Computed values

ordered In0.875Ga0.125Se0.625S0.375 in Pm, isolated sheet, number of layers: 1 / HSE06+D3(BJ) / electron effective mass m* 0.21 m0
Hf2ZrNbN4 in P-6m2, (11-20) face, 4.6 Å thick layer / HISS / workfunction 3.96 eV
IrSbP in P21/c, (010) surface, 6.2 Å film / DFT-r2SCAN / surface energy σ 1.29 J/m²
Zr2Ti3RuN6 in C2/m, (010) face, 13.8 Å thick layer / DFT-HSE06 / calculated VBM–CBM gap 0.00 eV